Simulation summary

## amorphous multicomponent oxide with In, Ga and Zn cations in a mole ratio of 1:3:6, O atom (neighbours Ga at 1.86 Å (which has 4 O), Ga at 1.93 Å (3 O), Zn at 1.93 Å (4 O); 2.73 Å from the defect) at an O vacancy (charge +1; the missing O was bonded to 2 Ga and 1 Zn; nearest metals Ga at 1.7 Å, Zn at 2.6 Å, Zn at 3.1 Å, Ga at 3.2 Å and Zn at 3.5 Å)
HSE06 on r²SCAN geometries results
remark: a learned potential made the glass; this form is never the stable one in HSE06
integrated s spin density within the atom's PAW sphere: 0.009 electrons
p-orbital spin population in the atom's PAW sphere: 0.037 electrons

## amorphous In-Zn oxide (In:Zn = 1:3), In atom (neighbours O at 2.14, 2.17, 2.17, 2.23, 2.30 and 2.35 Å; nearest metal Zn at 3.06 Å; 4.6 Å from the defect) at an O vacancy (charge +1; the missing O was bonded to 1 In and 3 Zn; nearest metals Zn at 1.9 Å, Zn at 1.9 Å, Zn at 2.5 Å, In at 2.6 Å and In at 3.3 Å)
HSE06 on r²SCAN geometries results
remark: a learned potential made the glass; it may ionize in a larger cell; this form is never the stable one in HSE06
integrated s spin density within the atom's PAW sphere: 0.003 electrons
p-orbital spin population in the atom's PAW sphere: 0.000 electrons
spin-up minus spin-down d occupation in the atom's PAW sphere: 0.000 electrons

## InGaZnO₄ (amorphous), O atom (neighbours Zn at 1.94 Å (which has 3 O), Zn at 1.98 Å (4 O), Zn at 2.01 Å (3 O), Zn at 2.04 Å (5 O); 2.34 Å from the defect) at an O vacancy (charge +1; the missing O was bonded to 1 In, 1 Ga and 2 Zn; nearest metals Zn at 1.6 Å, Ga at 1.9 Å, Zn at 2.3 Å, In at 3.0 Å and Ga at 3.2 Å)
LAK on r²SCAN geometries results
remark: a learned potential made the glass; the structure isn't a minimum in HSE06; this form is never the stable one in HSE06
integrated s spin density within the atom's PAW sphere: 0.008 electrons
p-orbital spin population in the atom's PAW sphere: 0.049 electrons

## a-GaZnO (Ga:Zn = 1:1), O atom (neighbours Ga at 1.83 Å (which has 3 O), Ga at 1.87 Å (4 O), Zn at 2.04 Å (4 O); 1.96 Å from the defect) at an O vacancy holding one H (charge 0; as H on metal; the missing O was bonded to 2 Ga and 1 Zn; nearest metals Zn at 1.9 Å, Ga at 1.9 Å, Ga at 2.3 Å, Zn at 3.3 Å and Ga at 3.3 Å)
LAK on r²SCAN geometries results
remark: a learned potential made the glass; this form is never the stable one in HSE06
integrated s spin density within the atom's PAW sphere: 0.006 electrons
p-orbital spin population in the atom's PAW sphere: 0.080 electrons

## amorphous Ga-Zn oxide (Ga:Zn = 5:1), Ga atom (neighbours O at 1.83, 1.84, 1.86 and 1.87 Å; H at 2.14 Å; nearest metal Ga at 3.20 Å; 2.14 Å from the defect) at interstitial H (charge 0; as H on metal; nearest metals Ga at 2.0 Å, Ga at 2.1 Å, Ga at 2.3 Å, Ga at 2.5 Å and Ga at 3.0 Å)
LAK on r²SCAN geometries results
remark: a learned potential made the glass; this form is never the stable one in HSE06
integrated s spin density within the atom's PAW sphere: -0.005 electrons
p-orbital spin population in the atom's PAW sphere: -0.007 electrons
spin-up minus spin-down d occupation in the atom's PAW sphere: 0.003 electrons

## a-GaZnO (Ga:Zn = 1:2), O atom (neighbours Ga at 1.86 Å (which has 3 O), Zn at 1.98 Å (4 O), Zn at 2.08 Å (4 O), Zn at 2.17 Å (4 O); 3.55 Å from the defect) at an O vacancy holding one H (charge 0; as H on metal; the missing O was bonded to 4 Zn; nearest metals Zn at 1.7 Å, Zn at 2.0 Å, Zn at 2.3 Å, Zn at 2.7 Å and Zn at 3.2 Å)
HSE06 on r²SCAN geometries results
remark: a learned potential made the glass; it may ionize in a larger cell; this form is never the stable one in HSE06
integrated s spin density within the atom's PAW sphere: 0.006 electrons
p-orbital spin population in the atom's PAW sphere: 0.058 electrons

## amorphous multicomponent oxide with In, Ga and Zn cations in a mole ratio of 1:2:1, H atom (no metal; nearest O at 2.44 and 2.65 Å; H at 0.748 Å) at an O vacancy holding two H (charge +1; as H2; the missing O was bonded to 1 In, 1 Ga and 1 Zn; nearest metals Ga at 2.0 Å, Zn at 2.0 Å, In at 2.9 Å, Ga at 3.1 Å and Ga at 3.2 Å)
LAK on r²SCAN geometries results
remark: a learned potential made the glass; this form is never the stable one in HSE06
integrated s spin density within the atom's PAW sphere: 0.011 electrons

## amorphous multicomponent oxide with In, Ga and Zn cations in a mole ratio of 3:2:1, H atom (neighbours Zn at 1.67 Å (which has 4 O); nearest O at 2.22 and 2.55 Å) with the most spin in its sphere at interstitial H (charge 0; as H on metal; nearest metals Zn at 1.7 Å, Zn at 2.3 Å, Ga at 2.9 Å, Ga at 3.2 Å and Ga at 3.3 Å)
r2SCAN meta-GGA results
remark: a learned potential made the glass; the structure isn't a minimum in HSE06; this form is never the stable one in HSE06
integrated s spin density within the atom's PAW sphere: 0.210 electrons

## amorphous multicomponent oxide with In, Ga and Zn cations in a mole ratio of 3:1:1, O atom (neighbours Ga at 1.96 Å (which has 3 O), In at 2.15 Å (4 O), In at 2.23 Å (5 O), In at 2.35 Å (6 O); 2.56 Å from the defect) at an O vacancy holding one H (charge 0; as H on metal; the missing O was bonded to 3 In and 1 Ga; nearest metals Ga at 1.6 Å, In at 2.3 Å, In at 2.5 Å, In at 3.6 Å and Ga at 3.8 Å)
HSE06 on r²SCAN geometries results
remark: a learned potential made the glass; it may ionize in a larger cell; this form is never the stable one in HSE06
integrated s spin density within the atom's PAW sphere: 0.014 electrons
p-orbital spin population in the atom's PAW sphere: 0.057 electrons

## amorphous Ga-Zn oxide (Ga:Zn = 2:1), O atom (neighbours Ga at 1.84 Å (which has 4 O), Ga at 1.89 Å (3 O), Ga at 2.06 Å (5 O); 2.91 Å from the defect) at an O vacancy (charge +1; the missing O was bonded to 2 Ga and 1 Zn; nearest metals Zn at 1.6 Å, Ga at 1.7 Å, Ga at 2.7 Å, Ga at 3.2 Å and Ga at 3.5 Å)
HSE06 on r²SCAN geometries results
remark: a learned potential made the glass; this form is never the stable one in HSE06
integrated s spin density within the atom's PAW sphere: 0.004 electrons
p-orbital spin population in the atom's PAW sphere: 0.089 electrons

## amorphous In-Ga oxide (In:Ga = 1:5), H atom (neighbours Ga at 1.61 Å (which has 4 O), Ga at 1.75 Å (4 O); nearest O at 2.38 and 2.44 Å) at an O vacancy holding one H (charge 0; as H on metal; the missing O was bonded to 3 Ga; nearest metals Ga at 1.6 Å, Ga at 1.9 Å, Ga at 2.3 Å, Ga at 3.4 Å and Ga at 3.6 Å)
r2SCAN meta-GGA results
remark: a learned potential made the glass; this form is never the stable one in HSE06
integrated s spin density within the atom's PAW sphere: 0.003 electrons

## a-InZnO (In:Zn = 1:1), In atom (neighbours O at 2.05, 2.07, 2.11 and 2.20 Å; H at 2.07 Å; nearest metal Zn at 3.05 Å; 2.07 Å from the defect) at interstitial H (charge 0; as H on metal; nearest metals Zn at 1.7 Å, In at 2.1 Å, In at 2.4 Å, In at 3.0 Å and In at 3.3 Å)
LAK on r²SCAN geometries results
remark: a learned potential made the glass; the structure isn't a minimum in HSE06; this form is never the stable one in HSE06
integrated s spin density within the atom's PAW sphere: -0.004 electrons
p-orbital spin population in the atom's PAW sphere: 0.001 electrons
spin-up minus spin-down d occupation in the atom's PAW sphere: 0.009 electrons

## amorphous multicomponent oxide with In, Ga and Zn cations in a mole ratio of 1:3:2, O atom (neighbours Ga at 1.92 Å (which has 3 O), Ga at 1.99 Å (4 O), Zn at 2.09 Å (5 O), In at 2.29 Å (5 O); 2.83 Å from the defect) at an O vacancy holding one H (charge 0; as H on metal; the missing O was bonded to 2 Ga and 1 Zn; nearest metals Ga at 1.7 Å, Zn at 1.9 Å, Ga at 1.9 Å, Ga at 2.9 Å and Zn at 3.5 Å)
r2SCAN meta-GGA results
remark: a learned potential made the glass; this form is never the stable one in HSE06
integrated s spin density within the atom's PAW sphere: 0.004 electrons
p-orbital spin population in the atom's PAW sphere: 0.032 electrons

## amorphous multicomponent oxide with In, Ga and Zn cations in a mole ratio of 1:1:2, O atom (neighbours Ga at 1.87 Å (which has 3 O), Zn at 2.01 Å (4 O), Zn at 2.01 Å (4 O), In at 2.14 Å (6 O); 2.82 Å from the defect) at an O vacancy (charge +1; the missing O was bonded to 2 Ga and 1 Zn; nearest metals Ga at 1.5 Å, Ga at 1.8 Å, Zn at 2.0 Å, In at 3.2 Å and Zn at 3.2 Å)
HSE06 on r²SCAN geometries results
remark: a learned potential made the glass; the structure isn't a minimum in HSE06; this form is never the stable one in HSE06
integrated s spin density within the atom's PAW sphere: 0.004 electrons
p-orbital spin population in the atom's PAW sphere: 0.062 electrons

## amorphous multicomponent oxide with In, Ga and Zn cations in a mole ratio of 2:1:2, In atom (neighbours O at 2.10, 2.12, 2.17, 2.19 and 2.25 Å; nearest metal In at 3.24 Å; 2.22 Å from the defect) at an O vacancy (charge +1; the missing O was bonded to 2 In, 1 Ga and 1 Zn; nearest metals Zn at 1.9 Å, In at 2.2 Å, Ga at 2.4 Å, In at 2.6 Å and Zn at 3.1 Å)
r2SCAN meta-GGA results
remark: a learned potential made the glass; it may ionize in a larger cell; this form is never the stable one in HSE06
integrated s spin density within the atom's PAW sphere: 0.018 electrons
p-orbital spin population in the atom's PAW sphere: 0.007 electrons
spin-up minus spin-down d occupation in the atom's PAW sphere: 0.004 electrons

## a-InZnO (In:Zn = 2:1), O atom (neighbours Zn at 2.01 Å (which has 4 O), In at 2.09 Å (3 O), In at 2.19 Å (5 O), In at 2.40 Å (6 O); 4.26 Å from the defect) at an O vacancy (charge +1; the missing O was bonded to 1 In and 3 Zn; nearest metals Zn at 1.9 Å, Zn at 2.4 Å, In at 2.4 Å, Zn at 2.5 Å and In at 3.3 Å)
LAK on r²SCAN geometries results
remark: a learned potential made the glass; this form is never the stable one in HSE06
integrated s spin density within the atom's PAW sphere: 0.004 electrons
p-orbital spin population in the atom's PAW sphere: 0.060 electrons

## amorphous multicomponent oxide with In, Ga and Zn cations in a mole ratio of 5:1:6, In atom (neighbours O at 2.13, 2.14, 2.14, 2.15 and 2.38 Å; nearest metal In at 3.06 Å; 2.05 Å from the defect) at an O vacancy (charge +1; the missing O was bonded to 2 In and 2 Zn; nearest metals In at 1.7 Å, In at 2.1 Å, Zn at 2.4 Å, Zn at 2.7 Å and Zn at 2.9 Å)
LAK on r²SCAN geometries results
remark: a learned potential made the glass; it may ionize in a larger cell; this form is never the stable one in HSE06
integrated s spin density within the atom's PAW sphere: 0.023 electrons
p-orbital spin population in the atom's PAW sphere: 0.022 electrons
spin-up minus spin-down d occupation in the atom's PAW sphere: 0.010 electrons

## a-InGaO (In:Ga = 1:1), In atom (neighbours O at 2.06, 2.09, 2.11, 2.11 and 2.23 Å; nearest metal Ga at 2.96 Å; 4.76 Å from the defect) at an O vacancy (charge +1; the missing O was bonded to 1 In and 2 Ga; nearest metals Ga at 1.7 Å, In at 1.9 Å, Ga at 2.5 Å, Ga at 3.3 Å and In at 3.4 Å)
r2SCAN meta-GGA results
remark: a learned potential made the glass; this form is never the stable one in HSE06
integrated s spin density within the atom's PAW sphere: 0.001 electrons
p-orbital spin population in the atom's PAW sphere: 0.002 electrons
spin-up minus spin-down d occupation in the atom's PAW sphere: 0.001 electrons